{"compound": "RuCo7Si8", "space_group": "R3", "method": "DFT (r2SCAN)", "unit cell dimension a [angstrom]": 6.266, "c lattice constant [angstrom]": 15.37}
{"compound": "matlockite-type CaHCl", "system": "Se atom occupying a Cl lattice site (SeCl), substitution level 1/16", "method": "hybrid DFT (HSE06)", "unit cell dimension a [angstrom]": 3.811, "c lattice constant [angstrom]": 7.090, "average bond length at the dopant site (9 nearest neighbors) [angstrom]": 3.000, "per-atom volume change ΔV/V_0 [%]": 1.108}